Relaxed structures from a DFT study of B on C's site at the C core of the 90° Shockley partial in SiC (F-43m)

They can include metastable forms and reference structures, such as a clean host or a free molecule. Learned potentials proposed many of the starting structures, and made any amorphous part.

The defect in the perfect supercell (BC287Si288, charge -1), relaxed in r2SCAN:
576
Lattice="16.0065 -15.0911 0 16.0065 15.0911 0 0 0 12.3218" pbc="T T T"
C 16.009 -13.203 0
Si 17.785 -12.575 0
C 12.45 -10.686 0
C 17.785 -10.689 0
Si 14.227 -10.06 0
Si 19.563 -10.06 0
C 8.892 -8.172 0
C 14.227 -8.173 0
C 19.561 -8.175 0
Si 10.67 -7.545 0
Si 16.006 -7.545 0
C 10.67 -5.658 0
C 16.005 -5.659 0
C 21.338 -5.66 0.001
Si 7.114 -5.029 0
Si 12.449 -5.03 0
Si 17.785 -5.03 0
C 7.115 -3.143 0
C 12.448 -3.144 0
C 17.781 -3.144 0
C 23.092 -3.141 0.018
C 28.487 -3.142 0.014
Si 3.558 -2.514 0
Si 8.893 -2.514 0
Si 14.227 -2.515 0
Si 19.563 -2.516 0
Si 24.889 -2.507 0.017
C 3.559 -0.628 0
C 8.893 -0.629 0
C 14.228 -0.63 0
C 19.562 -0.628 0
C 24.888 -0.601 0.018
C 30.241 -0.626 0.001
Si 0.001 0.001 0
Si 5.336 0.001 0
Si 10.671 0 0
Si 16.007 0 0
Si 21.345 -0.002 -0.001
C 5.336 1.886 0
C 10.672 1.885 0
C 16.006 1.886 0
C 21.341 1.888 0
C 26.677 1.892 0.001
Si 7.114 2.516 0
Si 12.45 2.515 0
Si 17.786 2.515 0
Si 23.121 2.517 0
C 7.114 4.399 0
C 12.451 4.398 0
C 17.785 4.402 0
C 23.119 4.406 0
Si 8.893 5.03 0
Si 14.228 5.031 0
Si 19.564 5.031 0
Si 24.898 5.031 0
C 8.893 6.91 0.001
C 14.229 6.916 0
C 19.564 6.918 0
Si 10.675 7.54 0.006
Si 16.005 7.547 0
Si 21.341 7.547 0
C 10.68 9.403 0.014
C 16.008 9.432 0
C 21.342 9.434 0
Si 12.445 10.065 0.001
Si 17.784 10.062 0
C 17.789 11.948 0
Si 14.236 12.575 0.006
Si 15.116 -12.577 1.54
C 15.117 -10.689 1.54
C 20.453 -10.689 1.54
Si 11.559 -10.06 1.54
Si 16.895 -10.06 1.54
C 11.559 -8.172 1.54
C 16.894 -8.174 1.54
C 22.231 -8.174 1.54
Si 8.003 -7.544 1.54
Si 13.338 -7.545 1.54
Si 18.674 -7.545 1.54
C 8.003 -5.657 1.54
C 13.337 -5.659 1.54
C 18.671 -5.659 1.541
C 24.01 -5.658 1.539
Si 9.781 -5.03 1.54
Si 15.116 -5.03 1.54
Si 20.452 -5.029 1.54
Si 25.793 -5.026 1.535
C 4.449 -3.143 1.54
C 9.782 -3.143 1.54
C 15.115 -3.144 1.54
C 20.44 -3.143 1.546
Si 6.225 -2.514 1.54
Si 11.56 -2.515 1.54
Si 16.894 -2.515 1.54
Si 22.222 -2.516 1.543
Si 27.564 -2.52 1.535
C 0.893 -0.628 1.541
C 6.226 -0.628 1.54
C 11.56 -0.629 1.54
C 16.894 -0.629 1.54
C 22.226 -0.625 1.544
C 27.566 -0.629 1.539
Si 2.669 0.001 1.54
Si 8.004 0.001 1.54
Si 13.339 0 1.54
Si 18.675 0 1.54
Si 24.007 0.01 1.543
Si 29.343 -0.003 1.538
C 2.669 1.887 1.54
C 8.004 1.886 1.54
C 13.339 1.884 1.54
C 18.673 1.887 1.54
C 24.004 1.899 1.547
C 29.345 1.887 1.54
Si 4.447 2.517 1.54
Si 9.783 2.515 1.54
Si 15.118 2.515 1.54
Si 20.453 2.515 1.54
Si 25.786 2.516 1.54
C 9.783 4.399 1.541
C 15.118 4.401 1.54
C 20.452 4.403 1.54
C 25.787 4.405 1.541
Si 6.226 5.033 1.54
Si 11.563 5.027 1.543
Si 16.896 5.031 1.54
Si 22.231 5.033 1.54
C 11.565 6.905 1.546
C 16.897 6.917 1.54
C 22.23 6.92 1.54
Si 8.006 7.55 1.538
Si 13.339 7.546 1.541
Si 18.674 7.547 1.54
C 13.343 9.43 1.542
C 18.676 9.433 1.54
Si 15.118 10.062 1.541
Si 20.453 10.062 1.54
C 15.131 11.948 1.545
Si 16.901 12.576 1.543
C 25.786 -3.142 1.569
C 16.007 -13.204 3.08
Si 17.785 -12.576 3.08
C 12.449 -10.689 3.08
C 17.785 -10.689 3.08
Si 14.227 -10.061 3.08
Si 19.564 -10.059 3.08
C 8.891 -8.172 3.081
C 14.227 -8.174 3.08
C 19.563 -8.174 3.08
Si 10.67 -7.545 3.08
Si 16.006 -7.546 3.08
Si 21.343 -7.543 3.08
C 10.67 -5.658 3.08
C 16.004 -5.659 3.081
C 21.341 -5.658 3.08
Si 7.114 -5.029 3.08
Si 12.449 -5.03 3.08
Si 17.784 -5.03 3.081
Si 23.123 -5.027 3.078
C 7.115 -3.143 3.08
C 12.448 -3.144 3.08
C 17.778 -3.144 3.082
C 23.116 -3.141 3.083
C 28.46 -3.144 3.082
Si 3.56 -2.514 3.081
Si 8.893 -2.514 3.08
Si 14.227 -2.516 3.08
Si 19.558 -2.515 3.082
Si 24.901 -2.516 3.085
C 3.56 -0.628 3.081
C 8.893 -0.629 3.08
C 14.227 -0.63 3.08
C 19.559 -0.627 3.082
C 24.895 -0.624 3.083
C 30.236 -0.629 3.08
Si -0.001 -0.001 3.08
Si 5.336 0.001 3.08
Si 10.672 0 3.08
Si 16.006 0 3.08
Si 21.341 0.001 3.081
Si 26.675 -0.003 3.078
C 5.337 1.887 3.08
C 10.672 1.885 3.081
C 16.006 1.886 3.08
C 21.339 1.89 3.081
C 26.676 1.888 3.08
Si 7.115 2.517 3.08
Si 12.451 2.513 3.081
Si 17.785 2.516 3.08
Si 23.118 2.521 3.082
Si 28.454 2.513 3.08
C 7.115 4.402 3.08
C 12.452 4.396 3.082
C 17.785 4.402 3.08
C 23.118 4.408 3.082
Si 8.894 5.033 3.08
Si 14.229 5.03 3.081
Si 19.563 5.032 3.08
Si 24.898 5.032 3.081
C 8.894 6.917 3.08
C 14.231 6.914 3.081
C 19.564 6.918 3.08
Si 10.674 7.546 3.08
Si 16.007 7.546 3.081
Si 21.341 7.548 3.08
C 10.673 9.43 3.082
C 16.01 9.431 3.081
C 21.343 9.434 3.08
Si 12.45 10.061 3.08
Si 17.786 10.061 3.081
C 17.792 11.948 3.082
Si 14.229 12.574 3.08
Si 15.116 -12.577 4.62
C 15.117 -10.689 4.62
C 20.453 -10.689 4.62
Si 11.559 -10.061 4.62
Si 16.895 -10.061 4.62
C 11.559 -8.173 4.62
C 16.895 -8.174 4.62
C 22.232 -8.173 4.621
Si 8.002 -7.544 4.62
Si 13.338 -7.546 4.62
Si 18.674 -7.544 4.62
C 8.003 -5.657 4.62
C 13.337 -5.659 4.62
C 18.672 -5.659 4.621
C 24.01 -5.658 4.621
Si 9.781 -5.029 4.62
Si 15.116 -5.031 4.62
Si 20.454 -5.029 4.621
Si 25.791 -5.028 4.621
C 4.45 -3.143 4.62
C 9.782 -3.143 4.62
C 15.113 -3.144 4.621
C 20.447 -3.142 4.621
C 25.787 -3.142 4.621
Si 6.226 -2.514 4.62
Si 11.56 -2.515 4.62
Si 16.891 -2.515 4.621
Si 22.23 -2.514 4.621
Si 27.566 -2.518 4.621
C 0.891 -0.628 4.62
C 6.227 -0.628 4.62
C 11.56 -0.63 4.62
C 16.893 -0.628 4.621
C 22.227 -0.626 4.621
C 27.566 -0.629 4.62
Si 2.668 0.001 4.62
Si 8.004 0.001 4.62
Si 13.339 -0.001 4.621
Si 18.672 0.001 4.621
Si 24.009 0.002 4.621
Si 29.343 -0.003 4.62
C 2.669 1.887 4.62
C 8.004 1.887 4.62
C 13.34 1.883 4.621
C 18.672 1.888 4.621
C 24.006 1.891 4.621
C 29.345 1.886 4.62
Si 4.447 2.517 4.62
Si 9.783 2.516 4.621
Si 15.118 2.515 4.621
Si 20.451 2.517 4.621
Si 25.787 2.514 4.62
C 9.783 4.401 4.621
C 15.119 4.4 4.621
C 20.451 4.405 4.621
C 25.787 4.403 4.62
Si 6.226 5.033 4.621
Si 11.563 5.03 4.621
Si 16.896 5.031 4.621
Si 22.229 5.035 4.621
C 11.563 6.913 4.621
C 16.898 6.916 4.621
C 22.23 6.921 4.62
Si 8.006 7.549 4.621
Si 13.34 7.546 4.621
Si 18.675 7.546 4.621
C 13.342 9.43 4.621
C 18.677 9.432 4.62
Si 15.118 10.061 4.621
Si 20.454 10.062 4.62
C 15.122 11.947 4.621
Si 16.898 12.576 4.62
C 16.007 -13.204 6.161
Si 17.785 -12.576 6.161
C 12.449 -10.689 6.161
C 17.785 -10.689 6.161
Si 14.227 -10.061 6.161
Si 19.564 -10.059 6.161
C 8.891 -8.172 6.16
C 14.227 -8.174 6.161
C 19.563 -8.174 6.161
Si 10.67 -7.545 6.161
Si 16.006 -7.546 6.161
Si 21.343 -7.543 6.161
C 10.67 -5.658 6.161
C 16.004 -5.659 6.16
C 21.341 -5.658 6.161
Si 7.114 -5.029 6.161
Si 12.449 -5.03 6.161
Si 17.784 -5.03 6.16
Si 23.123 -5.027 6.163
C 7.115 -3.143 6.161
C 12.448 -3.144 6.161
C 17.778 -3.144 6.159
C 23.116 -3.141 6.158
C 28.46 -3.144 6.159
Si 3.559 -2.514 6.16
Si 8.893 -2.514 6.161
Si 14.227 -2.516 6.161
Si 19.558 -2.515 6.159
Si 24.901 -2.516 6.156
C 3.559 -0.628 6.16
C 8.893 -0.629 6.161
C 14.227 -0.63 6.161
C 19.559 -0.627 6.16
C 24.895 -0.624 6.158
C 30.236 -0.629 6.161
Si -0.001 -0.001 6.161
Si 5.336 0.001 6.16
Si 10.672 0 6.161
Si 16.006 0 6.161
Si 21.341 0.001 6.16
Si 26.675 -0.003 6.163
C 5.337 1.887 6.161
C 10.672 1.885 6.16
C 16.006 1.886 6.161
C 21.339 1.89 6.16
C 26.676 1.888 6.161
Si 7.115 2.517 6.161
Si 12.451 2.513 6.16
Si 17.785 2.516 6.161
Si 23.118 2.521 6.159
Si 28.454 2.513 6.161
C 7.115 4.402 6.161
C 12.452 4.396 6.159
C 17.785 4.402 6.161
C 23.118 4.408 6.159
Si 8.894 5.033 6.161
Si 14.229 5.03 6.16
Si 19.563 5.032 6.161
Si 24.898 5.032 6.16
C 8.894 6.917 6.161
C 14.231 6.914 6.16
C 19.564 6.918 6.161
Si 10.674 7.546 6.161
Si 16.007 7.546 6.16
Si 21.341 7.548 6.161
C 10.673 9.43 6.159
C 16.01 9.431 6.16
C 21.343 9.434 6.161
Si 12.45 10.061 6.161
Si 17.786 10.061 6.16
C 17.792 11.948 6.159
Si 14.229 12.574 6.161
Si 15.116 -12.577 7.702
C 15.117 -10.689 7.701
C 20.453 -10.689 7.701
Si 11.559 -10.06 7.701
Si 16.895 -10.06 7.701
C 11.559 -8.172 7.701
C 16.894 -8.174 7.701
C 22.231 -8.174 7.701
Si 8.003 -7.544 7.701
Si 13.338 -7.545 7.701
Si 18.674 -7.545 7.701
C 8.003 -5.657 7.701
C 13.337 -5.659 7.701
C 18.671 -5.659 7.7
C 24.01 -5.658 7.702
Si 9.781 -5.03 7.701
Si 15.116 -5.03 7.701
Si 20.452 -5.029 7.702
Si 25.793 -5.026 7.706
C 4.449 -3.143 7.701
C 9.782 -3.143 7.701
C 15.115 -3.144 7.701
C 20.44 -3.143 7.695
C 25.786 -3.142 7.672
Si 6.225 -2.514 7.701
Si 11.56 -2.515 7.701
Si 16.894 -2.515 7.701
Si 22.222 -2.516 7.698
Si 27.564 -2.52 7.706
C 0.893 -0.628 7.7
C 6.226 -0.628 7.701
C 11.56 -0.629 7.701
C 16.894 -0.629 7.701
C 22.226 -0.625 7.697
C 27.566 -0.629 7.702
Si 2.669 0.001 7.701
Si 8.004 0.001 7.701
Si 13.339 0 7.701
Si 18.675 0 7.702
Si 24.007 0.01 7.698
Si 29.343 -0.003 7.703
C 2.669 1.887 7.701
C 8.004 1.886 7.701
C 13.339 1.884 7.701
C 18.673 1.887 7.701
C 24.004 1.899 7.695
C 29.345 1.887 7.701
Si 4.447 2.517 7.701
Si 9.783 2.515 7.701
Si 15.118 2.515 7.701
Si 20.453 2.515 7.702
Si 25.787 2.516 7.702
C 9.783 4.399 7.7
C 15.118 4.401 7.701
C 20.452 4.403 7.701
C 25.787 4.405 7.7
Si 6.226 5.033 7.701
Si 11.563 5.027 7.698
Si 16.896 5.031 7.701
Si 22.231 5.033 7.701
C 11.565 6.905 7.696
C 16.897 6.917 7.701
C 22.23 6.92 7.701
Si 8.006 7.55 7.703
Si 13.339 7.546 7.7
Si 18.674 7.547 7.701
C 13.343 9.43 7.699
C 18.676 9.433 7.701
Si 15.118 10.062 7.7
Si 20.453 10.062 7.701
C 15.131 11.948 7.696
Si 16.901 12.576 7.698
C 16.009 -13.203 9.241
Si 17.785 -12.575 9.241
C 12.45 -10.686 9.241
C 17.785 -10.689 9.241
Si 14.228 -10.06 9.241
Si 19.563 -10.06 9.241
C 8.892 -8.172 9.241
C 14.227 -8.173 9.241
C 19.561 -8.175 9.241
Si 10.67 -7.545 9.241
Si 16.006 -7.545 9.241
Si 21.342 -7.544 9.242
C 10.67 -5.658 9.241
C 16.005 -5.659 9.241
C 21.338 -5.66 9.24
Si 7.114 -5.029 9.241
Si 12.449 -5.03 9.241
Si 17.785 -5.03 9.241
Si 23.123 -5.026 9.246
C 7.115 -3.143 9.241
C 12.448 -3.144 9.241
C 17.781 -3.144 9.241
C 23.092 -3.141 9.224
C 28.487 -3.142 9.227
Si 3.558 -2.514 9.241
Si 8.893 -2.514 9.241
Si 14.227 -2.515 9.241
Si 19.563 -2.516 9.241
Si 24.889 -2.507 9.225
C 3.559 -0.628 9.241
C 8.893 -0.629 9.241
C 14.228 -0.63 9.241
C 19.562 -0.628 9.241
C 24.888 -0.601 9.224
C 30.241 -0.626 9.241
Si 0.001 0.001 9.241
Si 5.336 0.001 9.241
Si 10.671 0 9.241
Si 16.007 0 9.242
Si 21.345 -0.002 9.242
Si 26.674 -0.003 9.246
C 5.336 1.886 9.241
C 10.672 1.885 9.241
C 16.006 1.886 9.242
C 21.341 1.888 9.241
C 26.678 1.892 9.24
Si 7.114 2.516 9.241
Si 12.45 2.515 9.241
Si 17.786 2.515 9.242
Si 23.121 2.517 9.241
Si 28.455 2.516 9.242
C 7.114 4.399 9.241
C 12.451 4.398 9.241
C 17.785 4.402 9.242
C 23.119 4.406 9.241
Si 8.893 5.03 9.241
Si 14.228 5.031 9.241
Si 19.564 5.031 9.242
Si 24.898 5.031 9.241
C 8.893 6.91 9.241
C 14.229 6.916 9.241
C 19.564 6.918 9.241
Si 10.675 7.54 9.235
Si 16.005 7.547 9.241
Si 21.341 7.547 9.241
C 10.68 9.403 9.227
C 16.008 9.432 9.241
C 21.342 9.434 9.241
Si 12.445 10.065 9.24
Si 17.784 10.062 9.241
C 17.789 11.948 9.241
Si 14.236 12.575 9.235
Si 15.119 -12.571 10.781
C 15.12 -10.685 10.781
C 20.451 -10.693 10.781
Si 11.559 -10.06 10.781
Si 16.896 -10.059 10.781
C 11.56 -8.172 10.781
C 16.895 -8.173 10.781
C 22.224 -8.185 10.781
Si 8.003 -7.544 10.781
Si 13.338 -7.545 10.781
Si 18.674 -7.544 10.781
C 8.003 -5.657 10.781
C 13.338 -5.658 10.781
C 18.672 -5.659 10.781
C 23.993 -5.687 10.781
Si 25.789 -5.051 10.782
Si 9.781 -5.03 10.781
Si 15.117 -5.03 10.781
Si 20.453 -5.029 10.781
C 4.448 -3.143 10.781
C 9.782 -3.143 10.781
C 15.115 -3.144 10.781
C 20.447 -3.143 10.781
B 25.788 -3.143 10.782
Si 6.225 -2.514 10.781
Si 11.56 -2.515 10.781
Si 16.895 -2.515 10.781
Si 22.236 -2.519 10.781
Si 27.588 -2.507 10.781
C 0.892 -0.628 10.781
C 6.226 -0.628 10.781
C 11.56 -0.629 10.781
C 16.895 -0.629 10.781
C 22.231 -0.628 10.781
C 27.588 -0.602 10.781
Si 2.668 0 10.781
Si 8.004 0.001 10.781
Si 13.339 0 10.781
Si 18.676 -0.001 10.781
Si 24.015 -0.002 10.781
Si 29.349 0.009 10.781
C 2.668 1.886 10.781
C 8.004 1.886 10.781
C 13.339 1.885 10.781
C 18.674 1.887 10.781
C 24.008 1.892 10.781
C 29.354 1.898 10.781
Si 4.445 2.515 10.781
Si 9.782 2.516 10.781
Si 15.118 2.516 10.781
Si 20.454 2.515 10.781
Si 25.788 2.515 10.781
C 9.782 4.399 10.781
C 15.118 4.401 10.781
C 20.452 4.403 10.781
C 25.788 4.405 10.781
Si 6.222 5.028 10.781
Si 11.561 5.03 10.781
Si 16.895 5.031 10.781
Si 22.231 5.032 10.781
C 11.562 6.91 10.781
C 16.896 6.917 10.781
C 22.231 6.919 10.781
Si 7.997 7.54 10.781
Si 13.336 7.548 10.781
Si 18.673 7.547 10.781
C 13.339 9.432 10.781
C 18.675 9.433 10.781
Si 15.114 10.063 10.781
Si 20.452 10.062 10.781
C 15.125 11.949 10.781
Si 16.897 12.576 10.781
Si 21.342 -7.544 12.321
Si 23.123 -5.026 12.317
Si 26.674 -0.003 12.317
Si 28.455 2.516 12.321
